Formula; Space group; Case; Method; Remark; Result
polar Pca2₁ phase of HfO2 with 6.25 cat.% Mn and compensating vacancies on 3.12% of O sites; -; fully relaxed, single Hf30Mn2O62 SQS; r2SCAN meta-GGA; not checked against measurements; "unit-cell dimension a 5.239 angstrom; lattice parameter b 5.024 angstrom; unit-cell dimension along the c axis 5.086 angstrom"
Ta; Im-3m; free-standing 1.17 nm thick (110) film, 5 atomic layers, with 6.5 O atoms/nm² adsorbed in an ordered layer on the top face, 300 K, current along [001]; RPBE on rescaled r2SCAN geometries; not checked against measurements; "ballistic conductance per width G/W at -0.2 eV relative to the Fermi level 20.6 G₀/nm; ballistic conductance per width G/W at -0.1 eV relative to the Fermi level 20.3 G₀/nm; ballistic conductance per width G/W at +0.1 eV relative to the Fermi level 19.3 G₀/nm; ballistic conductance per width G/W at +0.2 eV relative to the Fermi level 18.4 G₀/nm"
beta-Si3N4; P63/m; Mn on Si's site; DD-RSH-CAM; -; "nearest-neighbor Mn-N distance (charge state 0) 1.81 angstrom; off-center distance of the Mn dopant, charge state 0 0.07 angstrom; nearest-neighbor Mn-N distance (charge state -1) 1.85 angstrom; off-center distance of the Mn dopant, charge state -1 0.04 angstrom; nearest-neighbor Mn-N distance (charge state -2) 1.99 angstrom; off-center distance of the Mn dopant, charge state -2 0.08 angstrom"
wurtzite AlN doped with 4.17% B on the cation sites; -; (0001) thin film under +2% biaxial strain, one quasirandom Al46B2N48 supercell, monodomain state; r2SCAN+rVV10; not checked against measurements; "piezoelectric stress constant e33 1.89 C m⁻²; piezoelectric stress constant e31 -0.46 C m⁻²; piezoelectric stress constant e15 -0.11 C m⁻²; effective thin-film piezoelectric coefficient e31,f -1.07 C m⁻²"
4H-SiC(11-20) that is otherwise covered with H; -; reaction CH3* + H* → CH4(g) (recombinative desorption) at two bonded surface atoms (Si-CH3 and C-H), surface supercell of 1.07 nm²; transition-state theory on r2SCAN+rVV10; this method missed its lab check on barriers; "common logarithm of the reaction rate constant over the barrier (s⁻¹) at T = 1100 °C 1.3; common logarithm of the reaction rate constant over the barrier (s⁻¹) at T = 1350 °C 3.3; common logarithm of the reaction rate constant over the barrier (s⁻¹) at T = 1600 °C 4.7"
gas-phase conversion of SiH(CH3)3 to SiHCl(CH3)2 via protonolysis by HCl with release of CH4; -; -; CCSD(T)//ωB97X-D3(BJ); -; heat of reaction ΔH at 298 K -105.9 kJ mol⁻¹
the reaction AlH2* → AlH* + H* on Al/Ir-terminated IrAl(110); -; -; RPBE//rev-vdW-DF2; "this method puts whole depositions too far uphill; a bond is so stretched that an adsorbate may be little more than its pieces"; reaction energy with each species adsorbed separately -0.06 eV
gas-phase dissociation HfMeCl3 → HfCl3 + CH3; -; -; r2SCAN-D4//ωB97X-D3(BJ); not checked against measurements; dissociation energy at 0 K 3.20 eV
wurtzite Al0.75Sc0.25N doped with 12.5% B on the cation sites; -; fully relaxed, single Al30Sc12B6N48 SQS; HSE06 hybrid DFT; not checked against measurements; "unit-cell dimension a 3.200 angstrom; unit-cell dimension along the c axis 4.853 angstrom"
amorphous In-Ga-Zn oxide (In:Ga:Zn = 1:3:2); -; "O atom (bonded to 1 In and 2 Ga; 3.93 Å from the defect) at interstitial H (charge +1; as a hydroxyl; nearest metals Zn at 2.4 Å, Zn at 2.5 Å, In at 2.6 Å, Ga at 2.6 Å and In at 2.7 Å)"; HSE06 on r2SCAN geometries; "such values missed their lab check; a learned potential made the glass"; C_Q(¹⁷O) 6.66 MHz
gas-phase reaction GaMe2(OiPr) → GaMe(OiPr) + Me; -; -; a collision-limit estimate on CCSD(T)//PBE0-D3(BJ); not checked against measurements; "log10 of an upper bound on the high-pressure rate constant in s⁻¹ at 200 °C -16.9; log10 of an upper bound on the high-pressure rate constant in s⁻¹ at 300 °C -10.8; log10 of an upper bound on the high-pressure rate constant in s⁻¹ at 400 °C -6.5"
gas-phase dissociative ionization e⁻ + ZnCl2(thf) → ZnCl2⁺ + THF + 2 e⁻; -; thf: tetrahydrofuran; r2SCAN-D4//ωB97X-D3(BJ); not checked against measurements; minimum energy thermochemically required for the reaction at 0 K 12.04 eV
bare Cu(111) slab; -; "reaction Ru(EtCp)2 → Ru(EtCp)* + EtCp* (Ru(EtCp)2 = bis(ethylcyclopentadienyl)ruthenium) at a full inhibitor layer of iodoethane (bound by EtI → C2H5* + I*; 2.7 per nm²), less one molecule per cell,, 1.48 nm² supercell, gas pressure 10 Pa"; transition-state theory on rev-vdW-DF2//r2SCAN+rVV10; "not checked against measurements; an unconfirmed saddle; the inhibitors move aside, over an unknown barrier; with estimated vibrations"; log10 k_fwd (k_fwd in s⁻¹, adsorbed reactant) at 250 °C -8.4
gas-phase electron-impact dissociative ionization HfI + e⁻ → Hf⁺ + I + 2e⁻; -; -; ωB97M-V//ωB97X-D3(BJ); "not checked against measurements; includes a large, rough spin-orbit shift; spin-contaminated; an atom's spin-orbit lowering may be too small"; minimum energy thermochemically required for the reaction at 0 K 9.79 eV
gaseous ZnEt2(NH3); -; name: amminediethylzinc; ωB97X-D3(BJ); -; "Zn partial atomic charge (Hirshfeld) 0.41 e; sum of Hirshfeld atomic charges within each ethyl group -0.29 e; Hirshfeld partial charge of the ammonia ligand 0.17 e"
SiF4 on Si(111) terminated by one CH3 group per surface Si atom; -; non-dissociative adsorption, θ = 0.87 nm⁻²; r2SCAN+rVV10; -; "total Bader charge summed over the adsorbate atoms, net of nuclear charge -0.02 e; VL shift upon adsorption 0.05 eV"
single Hf atom adsorbed on clean TiN(100); -; -; transition-state theory on RPBE with r2SCAN+rVV10's prefactor; "the same calculation in r2SCAN+rVV10 missed its lab check on barriers; the program warned about an electronic state"; "Γ_hop per path in the easiest direction at 25 °C 2.3e+08 s⁻¹; Γ_hop per path in the easiest direction at 100 °C 1.2e+09 s⁻¹; Γ_hop per path in the easiest direction at 250 °C 8.6e+09 s⁻¹; Γ_hop per path in the easiest direction at 400 °C 2.5e+10 s⁻¹"
single gas-phase pair of neutral Hf and Os atoms; -; lowest electronic state identified; scalar-relativistic r2SCAN; -; "splitting between the two lowest-energy electron configurations found (R = 1 Å) 0.31 eV; splitting between the two lowest-energy electron configurations found (R = 1.1 Å) 0.38 eV; splitting between the two lowest-energy electron configurations found (R = 1.2 Å) 0.39 eV; splitting between the two lowest-energy electron configurations found (R = 1.3 Å) 0.41 eV; splitting between the two lowest-energy electron configurations found (R = 1.4 Å) 0.48 eV; splitting between the two lowest-energy electron configurations found (R = 1.5 Å) 0.62 eV"
Ge(HO2)3(OH)3²⁻ (aq); -; "octahedral, singlet, ligand bound by 3 O, protonated at O ×3; ligand, in any protonation state: peroxide"; B3LYP-D4/C-PCM with no outer waters; -; "distance from the most positive H to its bonded O atom 0.969 angstrom; ZPVE 241.7 kJ mol⁻¹; coordination number of Ge 6"
amorphous oxide with a metal composition of In:Ga:Zn = 1:2:1; -; "O atom (bonded to 1 Ga and 2 Zn; 3.88 Å from the defect) at interstitial H (charge -1; as H on metal; nearest metals Zn at 1.5 Å, Ga at 2.1 Å, In at 3.3 Å, Zn at 3.4 Å and Ga at 3.5 Å)"; r2SCAN meta-GGA; "not checked against measurements; a learned potential made the glass; usually not the lowest form at this charge; includes a lasting rearrangement of the glass; without the cell's charged background, about 0.2 eV higher per unit of positive charge; with the core hole its sign may differ"; "O 1s BE shift (initial state only) vs. mean O BE of the defect-free film -0.69 eV; defect-induced initial-state shift in the O 1s binding energy of the same atom -0.14 eV"
Ga2O3 with an amorphous structure; -; O atom (neighbours Ga at 1.83 Å (which has 4 O), Ga at 1.91 Å (5 O), Ga at 1.93 Å (6 O)), quenched sample no. 2, free of defects; LAK ΔSCF on r2SCAN geometries; "not checked against measurements; a learned potential made the glass"; ΔBE(O 1s) relative to the O mean in the defect-free film 0.06 eV
Σ33 (225)[1-10] symmetric tilt grain boundary in rock-salt MgO; -; -; r2SCAN meta-GGA; not checked against measurements; W_sep 2.31 J/m2
missing oxygen atom in amorphous In-Zn oxide with an In-to-Zn atomic ratio of 2:1; -; 168-atom supercell, sample 3; HISS; "a learned potential made the glass; not checked against measurements; the highest saddle's energy is only estimated; corrected for the glass's own relaxation; a lower path may be missing"; percolation barrier for migration, referenced to the deepest site, charge +2 1.32 eV
electron-impact ion-pair formation from gas-phase SiH3(NH2) yielding SiH3⁺ and NH2⁻; -; -; r2SCAN-D4//ωB97X-D3(BJ); not checked against measurements; minimum energy thermochemically required for the reaction at 0 K 11.86 eV